formula, symmetry, system, theory, result
InAlS2, #140, -, HISS, average DOS within approximately ±0.4 eV of the Fermi level 0.037 states/eV per atom
IrRhZnSn, F-43m, "(110) surface, 8.8 Å film", DFT-PBEsol, electron work function 4.9 eV
Mg9Si5, #176, "point defect Li_Si (site 2 of 3), 1 in 10", DFT-r2SCAN, substitutional energy 1.1 eV
Ni6SiSb, #123, "point defect Bi_Sb, 1 in 4", MACE-MPA-0 (machine-learned potential), substitutional energy 1.1 eV
Rb2TlBr3, #71, "(010)-oriented surface, 10.1 Å film", DFT-HSE06, surface energy σ 0.1 J/m²
Cu3Au-type Mn3Ge, -, "point defect Cd_Mn, 1 in 24", r²SCAN+rVV10, average DOS within approximately ±0.4 eV of the Fermi level 0.723 states/eV per atom; spin polarization around the Fermi energy -30.51 %; total magnetic moment per cell 69.82 μ_B; maximum local spin moment 3.374 μ_B
Y2ZrP3, #139, "(100)-oriented surface, 5.8 Å film", DFT-PBEsol, electron work function 3.8 eV
In2Te, #164, "(0001)-oriented surface, 22.1 Å film", WC, calculated band-gap energy 0.0 eV